Computed values

the reaction NH3* → NH2* + H* on Mo(321) by r2SCAN+rVV10//rev-vdW-DF2 (remark: the same calculation in rev-vdW-DF2 missed its lab check) -> activation barrier relative to the adsorbed reactant 0.62 eV, apparent activation energy relative to the gas-phase reactant -0.67 eV
H loss from cyclo[CCCH$_2$CH$_2$CCCH$_2$CH$_2$]* to the surface, giving cyclo[CCCH$_2$CH$_2$CCCH$_2$CH]* + H*, on Ir(211) by r2SCAN+rVV10//rev-vdW-DF2 (remark: the same calculation in rev-vdW-DF2 missed its lab check) -> activation barrier relative to the adsorbed reactant 0.55 eV
decomposition of adsorbed Ru(tmm)(CO)$_2$ to adsorbed Ru(CO)$_2$ and adsorbed trimethylenemethane on Ru(10$\bar{1}$1), tmm: trimethylenemethane by RPBE//rev-vdW-DF2 -> activation barrier relative to the adsorbed reactant 0.41 eV
elementary step *SiCl$_3$N(CH$_3$)$_2$ → *SiCl$_2$N(CH$_3$)$_2$ + *Cl on the Si/Ti-terminated (131) facet of TiSi$_2$ (C54 structure, a < b < c) by RPBE//rev-vdW-DF2 (remark: the reactant is unbound in this method, so this means little) -> activation barrier relative to the adsorbed reactant 0.39 eV
CH$_3$C(CH)CH$_2$(ads) → CH$_3$C(CH)CH(ads) + H(ads) on Si-terminated Mo$_3$Si(110) by rev-vdW-DF2 (remark: this method missed its lab check) -> activation barrier relative to the adsorbed reactant 0.57 eV
CH$_3$NCH$_2$* dissociation to CH$_3$NCH* + H* on the NiAl(110) surface exposing both Al and Ni by optB88-vdW//rev-vdW-DF2 (remark: the same calculation in rev-vdW-DF2 missed its lab check) -> activation barrier relative to the adsorbed reactant 0.54 eV, apparent activation energy relative to the gas-phase reactant -0.64 eV
Me-amd* + SiH$_2$* formation from SiH$_2$N(C(CH$_3$)(NCH$_3$))(CH$_3$)* on a (111)-oriented Cu surface, Me-amd: N,N'-dimethylacetamidinate by RPBE//rev-vdW-DF2 -> activation barrier relative to the adsorbed reactant 0.88 eV
breakdown of CH$_3$NCH already adsorbed on N/Ti-terminated TiN(100) into CH$_3$N* and CH* by rev-vdW-DF2 (remark: this method missed its lab check) -> activation barrier relative to the adsorbed reactant 1.65 eV
reaction Rh(acac)(cod)* → Rh(cod)* + acac* on Rh(111) precovered with 5.7 NH per nm², 1.57 nm² cell, acac: acetylacetonate, cod: 1,5-cyclooctadiene by r2SCAN+rVV10//rev-vdW-DF2 (remark: the same calculation in rev-vdW-DF2 missed its lab check on clean surfaces' barriers; the slab's lower magnetic state isn't used) -> activation barrier relative to the adsorbed reactant 0.70 eV, apparent activation energy relative to the gas-phase reactant -0.87 eV
the reaction Mo((CH3)3CN)2(N(CH3)2)2* → Mo((CH3)3CN)2(CH3NCH2)(N(CH3)2)* + H* on Si-terminated hexagonal MoSi2(10-11) by r2SCAN+rVV10//rev-vdW-DF2 (remark: the same calculation in rev-vdW-DF2 missed its lab check; further bonds break past the saddle) -> activation barrier relative to the adsorbed reactant 1.21 eV, apparent activation energy relative to the gas-phase reactant -1.60 eV
the reaction AlCpI* → Al(Cp)* + I* on Al-terminated Al3Ta(110) by r2SCAN+rVV10//rev-vdW-DF2 (remark: the same calculation in rev-vdW-DF2 missed its lab check; the top lies below the separated reactants or products) -> activation barrier relative to the adsorbed reactant 0.26 eV
the reaction Ta(NH)Cl5* → TaCl5* + NH* on N-terminated ε-TaN(10-11) by optB88-vdW//rev-vdW-DF2 (remark: the same calculation in rev-vdW-DF2 missed its lab check; further bonds break past the saddle) -> activation barrier relative to the adsorbed reactant 1.58 eV
the reaction CH3NC(CH2)NCH2* → CH3NCCH2* + CH2N* on Si-terminated NiSi2(111) by r2SCAN+rVV10//rev-vdW-DF2 (remark: the same calculation in rev-vdW-DF2 missed its lab check) -> activation barrier relative to the adsorbed reactant 0.99 eV
the reaction TiHI3* → TiI3* + H* on Al-terminated Al3Ti(110) by RPBE//rev-vdW-DF2 (remark: the saddle has no imaginary mode on a rigid slab) -> activation barrier relative to the adsorbed reactant 0.58 eV
CH$_3$N(CH$_2$)CH$_3$(a) → CH$_3$N(CH$_2$)CH$_2$(a) + H(a) on the Pt(111) facet by r2SCAN+rVV10//rev-vdW-DF2 (remark: the same calculation in rev-vdW-DF2 missed its lab check) -> activation barrier relative to the adsorbed reactant 0.77 eV
SiClI$_2$* dissociation to SiClI* + I* on the CoSi(100) surface exposing both Co and Si by r2SCAN+rVV10//rev-vdW-DF2 (remark: the same calculation in rev-vdW-DF2 missed its lab check; the slab's lower magnetic state isn't used) -> activation barrier relative to the adsorbed reactant 0.21 eV
OH* dissociation to H* and O* on the Al-terminated RuAl(100) surface by rev-vdW-DF2 (remark: this method missed its lab check) -> activation barrier relative to the adsorbed reactant 0.96 eV
reaction Ni(iPr-dad)* → Ni* + iPr-dad* on Ni/Si-terminated NiSi(111), iPr-dad: 1,4-diisopropyl-1,4-diazabutadiene by optB88-vdW//rev-vdW-DF2 (remark: the same calculation in rev-vdW-DF2 missed its lab check; the barrier may be too low, as DFT didn't follow the whole path; the barrier may be far too high, as the path may not begin at the reactant's lowest pose) -> activation barrier relative to the adsorbed reactant 1.00 eV